Computed values

MgCp2 adsorbed on fluorinated monoclinic HfO2(-111), with 18.3 F per nm², coverage 0.76 per nm², intact
functional: HSE06-D3//r2SCAN+rVV10
remark: not checked against measurements; partly dissociated, with a bond stretched by over 18%; the surface is metastable, as it has a lower form; a bond of the surface opens
electronic adsorption energy ΔE_ads, exothermic negative: -1.23 eV

bare Co(0001), surface Co atom (bonded to 9 Co, and to Cl of the adsorbate; 0.1 Å above the adsorbate-free surface's top heavy atom; one of 6 alike) beside reacted BCl3 (split into BCl (on Co) and 2 × Cl (on Co)), coverage 1.19 per nm²
functional: r2SCAN ΔSCF on r2SCAN+rVV10 geometries
remark: its lab check passed, but had no case like this; other products may be lower; about the mean of a spin-split line
Co 2p3/2 binding energy shift relative to the substrate peak: -0.11 eV
Co 2p3/2 core-level shift excluding final-state screening, relative to the same line of the substrate: -0.14 eV
Co 2p3/2 XPS shift due to final-state effects, measured from the substrate's own peak: 0.03 eV

silanol-terminated SiO2(101) in the α-cristobalite structure, αOH = 4.9 OH/nm² (single silanols only), reaction O-MoCl4* + SiH4 → O-MoHCl3* + SiH3Cl (ligand swap with a co-reactant; following O-H* + MoCl5 → O-MoCl4* + HCl; the grafted Mo is bonded to one O of the surface), 1.63 nm² cell
functional: r2SCAN+rVV10
d(Mo–H) at the TS (bond formed): 1.80 angstrom
d(Si–Cl) at the TS (bond formed): 2.46 angstrom
transition-state interatomic distance of the H–Si bond broken in the reaction: 1.63 angstrom
transition-state interatomic distance of the Mo–Cl bond broken in the reaction: 2.51 angstrom
lower bound on the imaginary vibrational wavenumber of the transition state: 145 cm⁻¹

prereaction complex for the insertion MoOF4(g) + SiCl2(g) → MoO(SiCl2F)F3(g), singlet
functional: ωB97M-V//ωB97X-D3(BJ)
remark: not checked against measurements
enthalpy at 298 K with respect to the infinitely separated reactants: -37.5 kJ/mol

B3 AlP, Sb dopant on a P site (Sb_P), neutral, 1e20 defects/cm³
functional: PBEsol (partly with r2SCAN force constants) + T-matrix and Boltzmann transport
remark: the same calculation in r2SCAN missed its lab check
suppression of the phonon thermal conductivity at 300 K: 54 %
additional thermal resistivity at 300 K: 14 m K/kW

Mo(110)-(2×1) with 0.5 ML of O in threefold hollow sites, C atom (bonded to H, 2 C and Mg; C-C 1.41 to 1.42 Å, C-Mg 2.48 Å; one of 5 alike) of intact adsorbed MgCp2, coverage 0.89 per nm²
functional: RPBE ΔSCF on r2SCAN+rVV10 geometries
remark: its lab check passed, but had no case like this; partly dissociated, with a bond stretched by over 18%
binding energy of the C 1s photoemission line (zero at the Fermi level, calibrated using one measured line): 283.77 eV

an isolated pair of neutral He and N atoms, lowest electronic state found, head-on collision, by centre-of-mass energy
functional: scalar-relativistic PBE0
remark: not checked against measurements
minimum interatomic separation R_min in a collision at 1 eV: 1.631 angstrom
minimum interatomic separation R_min in a collision at 3 eV: 1.327 angstrom
minimum interatomic separation R_min in a collision at 10 eV: 0.736 angstrom
minimum interatomic separation R_min in a collision at 30 eV: 0.547 angstrom
minimum interatomic separation R_min in a collision at 100 eV: 0.3746 angstrom
minimum interatomic separation R_min in a collision at 300 eV: 0.2348 angstrom

orthorhombic GeSe, B dopant on a Se site (B_Se)
functional: HSE06 hybrid DFT
remark: this charge state isn't settled
minimum B–Se interatomic distance in charge state +3: 1.97 angstrom
distance of the B atom from the lattice site, charge +3: 1.55 angstrom
minimum B–Ge interatomic distance in charge state 0: 2.11 angstrom
distance of the B atom from the lattice site, charge 0: 1.12 angstrom
minimum B–Ge interatomic distance in charge state -2: 2.10 angstrom
distance of the B atom from the lattice site, charge -2: 0.31 angstrom

nickel silicide NiSi2 (Fm-3m, #225), free-standing (111) nanofilm (thickness 0.31 nm), 3 atomic layers, both faces Si-terminated and cut 0.78 Å above the next Ni layer, 300 K, current along [1-21]
functional: RPBE on rescaled r2SCAN geometries
remark: not checked against measurements
G_ball/W (ΔEF = -0.2 eV): 3.02 G₀/nm
G_ball/W (ΔEF = -0.1 eV): 3.60 G₀/nm
G_ball/W (ΔEF = +0.1 eV): 4.32 G₀/nm
G_ball/W (ΔEF = +0.2 eV): 4.46 G₀/nm

a-Ga-Zn-O (cation ratio Ga:Zn = 1:2), O atom (bonded to 4 Zn; 2.80 Å from the defect) at interstitial H (charge +1; as a hydroxyl; nearest metals Zn at 2.5 Å, Zn at 2.5 Å, Zn at 2.5 Å, Zn at 2.9 Å and Ga at 2.9 Å)
functional: r2SCAN meta-GGA
remark: not checked against measurements; a learned potential made the glass; without the cell's charged background, about 0.2 eV higher per unit of positive charge; with the core hole its sign may differ
O 1s binding energy shift in the initial-state approximation, relative to the O mean in the pristine film: 0.06 eV
O 1s binding energy shift without final-state effects, relative to the same atom in the absence of the defect: -0.05 eV

polycrystalline C11b MoSi2 interconnect line with a 1 nm nonconducting liner, trench twice as deep as wide, 295 K, diffuse walls, grain length a third of the conductor's width
functional: LAK + a Boltzmann-Landauer line model
remark: not checked against measurements; some of the line model's inputs missed their lab checks; the grain boundaries' resistance may depend on the cell; the grain boundaries' resistance may not be converged
unit-length resistance of the line at a trench width of 12 nm: 53700 Ω/μm

rutile SnO2 (P4_2/mnm, #136), Si dopant on a Sn site (Si_Sn), charge +1, spin 1/2, about C2v symmetry, nucleus: Sn with 6 O at 2.06 to 2.11 Å, 4.85 Å from the atom with the most spin
functional: PBEsol on HSE06 geometries
remark: the isotropic part lacks core polarization
¹¹⁹Sn isotropic hyperfine parameter: 18.6 MHz
anisotropic ¹¹⁹Sn hyperfine coupling constant b (A∥ = a + 2b): 0.37 MHz

a-In-Ga-O (cation ratio In:Ga = 1:5), O atom (bonded to 3 Ga; 2.85 Å from the defect) at an O vacancy holding one H (charge +1; as H on metal; the missing O was bonded to 3 Ga; nearest metals Ga at 1.9 Å, Ga at 2.1 Å, Ga at 2.3 Å, In at 3.0 Å and Ga at 3.4 Å)
functional: r2SCAN meta-GGA
remark: such values missed their lab check; a learned potential made the glass
¹⁷O NMR quadrupolar coupling parameter C_Q: 4.77 MHz
EFG tensor asymmetry: 0.55

near-interface regular oxygen atom, a-SiO2 on a-InGaZnO4, 6.4 Å into the amorphous InGaZnO4 from interface 1, total charge +1, reaction: O-H → H on another O, sought towards the channel's middle
functional: HISS + transition-state theory with a kT/h prefactor
remark: one path at one site in one model; not checked against measurements
log10(k_rev/s⁻¹) with zero-point energy correction at 125 °C: 9.9
log10(k_rev/s⁻¹) with zero-point energy correction at 400 °C: 11.4

aluminum on the indium site with added hydrogen near the interface of a-Al2O3 on a-In3GaZn2O8, 0.1 Å into the amorphous Al2O3 from interface 1
functional: HSE06 hybrid DFT
remark: one site in one model; its depth differs with its charge; this method missed its lab check
isotropic O-17 hyperfine coupling constant of the atom with the largest spin density, charge state +2: -44.8 MHz

BH3 adsorbed on Ru(0001) precovered with 2.5 acac per nm², 1.59 nm² cell, acac: acetylacetonate
functional: r2SCAN+rVV10//rev-vdW-DF2
remark: the same calculation in rev-vdW-DF2 missed its lab check on clean surfaces
adsorbate binding energy (negative = attractive): -3.22 eV

CrOCl(NH2) + O channel of gas-phase CrO2Cl(NH2) dissociation
functional: PBE0-D3(BJ)//ωB97X-D3(BJ)
remark: not checked against measurements; the double hybrid and the other functionals disagree
bond cleavage energy at 0 K: 4.07 eV

rutile-type TiO2 with 2 substitutional Al on the Ti sublattice and 1 vacancy on the O sublattice per 16-formula-unit cell, lowest arrangement found, (110) film at 0% biaxial strain, space group Fmm2, the ideal rutile cell's axes a ≤ b, single domain at 0 K and fixed strain
functional: DFT-LDA
remark: the same calculation in r2SCAN+rVV10 missed its lab check; functionals disagree on whether it's polar; for one orientation of the dopants; the cell is polar, so this may be a frozen ferroelectric's response; undoped rutile TiO2 comes out much too soft
mean static dielectric constant ε0: 199
static k value in the film thickness direction: 102
static εr (E ∥ a): 81.3
static κ along the b axis: 81.3
static dielectric constant along c: 434

gaseous AlS⁺, triplet, cation of: aluminium monosulfide
functional: PBE0-D3(BJ)//ωB97X-D3(BJ)
remark: the singlet is spin-contaminated, so the true gap is probably about twice this
singlet–triplet splitting ΔEST (singlet minus triplet, no ZPE): 0.11 eV

an extra Sc atom in amorphous SiO2, charge +2, Fermi level at mid-gap, mean over cells' lowest sites
functional: PBEsol on r2SCAN geometries
remark: not checked against measurements; a learned potential made the glass
incorporation energy with respect to bulk Sc: 0.47 eV
solution energy (atomic Sc reference): -4.06 eV

otherwise H-covered Si(001)-2×1, reaction SiCl3* + H* → SiCl2* + HCl(g) (elimination from an adsorbed fragment; the group's Cl leaves with the other site's H, and its Si atom bonds to that site) at the two atoms of one dimer (Ge-SiCl3 and Ge-H), 2.36 nm² cell
functional: r2SCAN+rVV10
remark: not checked against measurements
reaction energy ΔEr to the isolated products: 2.14 eV
reaction energy to the adsorbed products, before desorption: 1.90 eV
E_des of the gaseous product: 0.24 eV

InGaZnO4 quenched into the amorphous state at 3 K ps⁻¹, Ga atom (bonded to 4 O; 3.60 Å from the defect) at an O vacancy holding one H (charge +1; as H on metal; the missing O was bonded to 3 In; nearest metals In at 2.1 Å, In at 2.1 Å, In at 2.2 Å, Zn at 2.9 Å and Ga at 3.4 Å)
functional: r2SCAN meta-GGA
remark: not checked against measurements; a learned potential made the glass; without the cell's charged background, about 0.2 eV higher per unit of positive charge; with the core hole its sign may differ
Ga 1s binding energy shift in the initial-state approximation, relative to the Ga mean in the pristine film: -0.37 eV
Ga 1s binding energy shift without final-state effects, relative to the same atom in the absence of the defect: 0.07 eV

CH3N(CH)CH3* → N(CH3)2* + CH* on Al/Ni-terminated NiAl(110)
functional: rev-vdW-DF2
remark: not checked against measurements
reaction energy with each species adsorbed separately: -0.02 eV

regular zinc-oxygen bond near the interface of amorphous HfO2 on amorphous InGaZn4O7, 1.9 Å into the amorphous InGaZn4O7 from interface 2, total charge 0, reaction: Zn-O + H2 → Zn-H + H-O
functional: r2SCAN+rVV10
remark: one path at one site in one model; may include a change elsewhere in the stack; not checked against measurements
activation energy of the forward reaction: 0.76 eV
barrier height for the reverse reaction: 0.17 eV
reaction energy: 0.59 eV

rock-salt MgO with 4 Be for Mg in 16 formula units, one quasi-random cell, (111) film clamped to the lattice of NbN, space group P1, pseudocubic axes a ≤ b ≤ c, single domain at 0 K and fixed strain
functional: DFT-LDA
remark: not checked against measurements; the rock-salt cell is probably only metastable; the rock-salt cell is far from its ideal form; for one orientation of the dopants; r2SCAN+rVV10 misses the rise in permittivity seen in real (Be,Mg)O films
large-signal out-of-plane permittivity over ±1 MV/cm: 12.4
polarisation response to a 1 MV/cm field normal to the film, in the less polarisable sense: 0.99 μC/cm²
ESD (1 MV/cm, field normal to film, stiffer sense): 0.49 J/cm³

SiMe3(OH) adsorbed on bare W(110), coverage 0.88 per nm², intact
functional: vdW-DF2
remark: the same calculation in r2SCAN+rVV10 missed its lab check
electronic adsorption energy ΔE_ads, exothermic negative: -0.80 eV

amorphous phase of In-Ga-Zn-O with 3:1:1 cation stoichiometry, O atom (neighbours In at 2.05 Å (which has 5 O), In at 2.25 Å (5 O), In at 2.27 Å (5 O), In at 2.32 Å (6 O)), defect-free, quenched sample 1, 1 eV broadening, energy scale calibrated to ZnO's measured peak
functional: r2SCAN with a full core hole
remark: such values missed their lab check; a learned potential made the glass
O K-edge XANES onset energy at σ = 0.25 Mb: 531.51 eV
E_centroid (O K-edge XAS, 528–548 eV): 538.17 eV
energy of the 1st of 3 peaks in the oxygen K-edge X-ray absorption spectrum: 533.2 eV
position of the 2nd of 3 oxygen K-edge absorption peaks: 537.9 eV
O K-edge XAS peak energy E_peak (3rd of 3): 546.0 eV

diamond (C), substitutional Cu dopant (Cu_C), charge -1, 2 unpaired electrons, no free-carrier scattering, 1e20 defects/cm³
functional: HSE06 (partly with r2SCAN force constants) + T-matrix and Boltzmann transport
remark: the same calculation in r2SCAN missed its lab check on dopants that give free carriers; leaves out scattering by the defect's spin or reorientation; rough, as its spin state depends on the k-points
lattice thermal conductivity κL at 200 K: 753 W/m·K
lattice thermal conductivity κL at 400 K: 428 W/m·K
lattice thermal conductivity κL at 600 K: 394 W/m·K

AlN (P63mc), wurtzite structure, in uniaxial strain normal to (11-20), lateral lattice held
functional: r2SCAN meta-GGA
remark: past the first instability in r2SCAN
normal stress σ along the in-plane [0001] direction at the highest point of the stress-strain curve (σ > 0 in tension): 15.1 GPa
in-plane normal stress perpendicular to [0001] at maximum stress (tension positive): 18.0 GPa
minimum Al–N distance at maximum stress among atoms that are neighbors in the unstrained crystal: 1.92 angstrom
maximum Al–N bond length at peak stress (bonds as defined in the unstrained crystal): 2.22 angstrom

F⁻ attack on a Si(NH2)3-CH2SiH3 cluster representing SiCN with Si–C bond rupture in aqueous medium, 3 further explicit waters, etchant at 1 mol/L, associative path
functional: LC-ωPBE-D3(BJ)/SMD//B3LYP-D4
remark: this method missed its lab check; the change with temperature is unreliable
log10 of the pseudo-first-order Eyring rate constant per bond in s⁻¹ at 80 °C and 1 mol/L etchant: -12.8

electron-attachment-induced cleavage of vapor-phase MoO2I2 into neutral MoO2I and the atomic iodine anion
functional: r2SCAN-D4//ωB97X-D3(BJ)
remark: not checked against measurements
minimum energy thermochemically required for the reaction at 0 K: 0.03 eV

BPSG oxide with atomic ratios B/Si = 3/14 and P/Si = 2/14 (simulation cell Si28B6P4O75), one CO2 molecule, at one cell's lowest site, centred 2.88 Å from the nearest atom of the undisturbed glass, closest contact O to B 2.71 Å
functional: PBE0-D3(BJ) on r2SCAN+rVV10 geometries
remark: not checked against measurements; the glass is a bond-switching model
solution energy E_sol (gas-phase reference, negative = bound): -0.27 eV